Calculations on Ba2SrMgSe2S2 [#10] (superlattice, 2/2 stacking) with hybrid DFT (HSE06) yield a calculated band gap E_g of 2.7 eV.

Calculations on a sheet of Ni2SnTe2 (two layers, turned 180°, Te over Sn) with HSE06+D3(BJ) yield a workfunction of 5.2 eV.

With hybrid DFT (HSE06), we obtain for CsAuSeS [#10] (superlattice, 4/4 stacking) a volume of 32 Å3/atom.

With DFT (r2SCAN), we obtain for Rb2SrCaAs2 [#115] a hole eff. mass (directional harmonic avg.) of 1.096 m₀, a Voigt–Reuss–Hill shear modulus of 9.70 GPa, an E_VRH of 25.25 GPa, a stiffness matrix element C11 of 42.31 GPa, a stiffness matrix element C12 of 5.20 GPa and a stiffness matrix element C13 of 15.11 GPa.

Calculations on MnFeW2P4 [P-6m2] (2 + 2 superlattice) with PET-OMat-S (machine-learned potential) yield a bulk modulus B of 178 GPa.

With DFT (PBEsol), we obtain for Pt2Mg3Ag3 [#166] (superlattice, 1/1 stacking) a volume of 16 Å3/atom.

Calculations on La2PdPtGe4 [#12] (superlattice, 2/2 stacking) with DFT (r2SCAN) yield a Pt–neighbour distance averaged over the 5 closest atoms of 2.523 Å and a Pd–neighbour distance averaged over the 5 closest atoms of 2.519 Å.

Calculations on Pd2NiPtSi2 [P-4m2] (1 + 1 superlattice) with DFT (PBEsol) yield a volume of 14 Å3/atom.

Calculations on AlGaB2N3Sb [#160] (superlattice, 1/1 stacking) with r²SCAN+rVV10 yield a formation energy per atom of -0.4 eV atom⁻¹.

Calculations on EuCuSeF [#129] with DFT (r2SCAN) yield a maximum site-projected spin moment of 6.563 μB.

With DFT (r2SCAN), we obtain for HfTiFe8Zn2 [P-4m2] (1 + 1 superlattice) (remark: doubtful: it includes the strain energy of another functional's geometry) a formation energy per atom of 0.0 eV atom⁻¹.

Calculations on CsKAgF5 [#47] (superlattice, 1/1 stacking) with DFT (r2SCAN) yield a volume of 20 Å3/atom.

Calculations on LaScAg2Cd2P4 [#156] (superlattice, 2/2 stacking) with BEEF-vdW yield a hole eff. mass (directional harmonic avg.) of 0.215 m₀.

With TASK, we obtain for In2Ga2P2AsSb [#5] (superlattice, 1/1 stacking) a hole eff. mass (directional harmonic avg.) of 0.167 m₀.

With DFT (PBEsol), we obtain for YLuGe2 [#51] (superlattice, 1/1 stacking) a volume of 21 Å3/atom.

With MACE-MPA-0 (machine-learned potential), we obtain for RbGdSeS [#10] a formation energy per atom of -1.8 eV atom⁻¹.

Calculations on ScTiGe [#129] with PET-OMat-S (machine-learned potential) yield a stiffness matrix element C44 of 53.59 GPa, a Poisson's ratio (Hill) of 0.262, a v_L (polycrystal) of 5.800 km/s, an aggregate shear-wave velocity V_S of 3.296 km/s and a Debye temperature (elastic) of 411.3 K.

With WC, we obtain for ScAlTe3 [#25] (superlattice, 2/2 stacking) (remark: doubtful: it includes the strain energy of another functional's geometry) a formation energy per atom of -0.6 eV atom⁻¹.

With EV93, we obtain for AlSb [#136] a strong-absorption onset (α = 10 μm⁻¹) of 2.376 eV, a R(589 nm) of 36.20 %, a refractive index at 589 nm of 4.011, an optical extinction coefficient at a wavelength of 589 nm of 0.195, a refractive index at 193 nm of 0.704 and an optical extinction coefficient at a wavelength of 193 nm of 2.249. Experimentally, AlSb (F-43m) has a refractive index of 3.2 (optical region).

With hybrid DFT (HSE06), we obtain for Rb2Pb2AsBi [#156] a calculated density of 6.103 g/cm³, an average nearest-neighbor distance of 3.158 Å, a unit-cell parameter a of 4.534 Å, a lattice constant c of 13.29 Å and a Pb–neighbour distance averaged over the 3 closest atoms of 2.962 Å.

With WC, we obtain for AgInSeS [R3m] (1 + 1 superlattice) a Voigt–Reuss–Hill shear modulus of 25.29 GPa, an E_VRH of 68.51 GPa, a highest Gamma-point phonon wavenumber of the calculated cell of 224.8 cm^-1, a Poisson's ratio (Hill) of 0.354, a v_L (polycrystal) of 4.105 km/s and an aggregate shear-wave velocity V_S of 1.949 km/s.

With DFT (r2SCAN), we obtain for Ca2Al2Ga2SnGe [#65] (superlattice, 1/1 stacking) a calculated band gap E_g of 0.0 eV.

Calculations on CsPbAs [#160] with LAK yield a formation energy per atom of -0.5 eV atom⁻¹.

Calculations on Hf3Zr3Pt4Ni2 [#6] (superlattice, 1/1 stacking) with hybrid DFT (HSE06) yield a volume of 18 Å3/atom.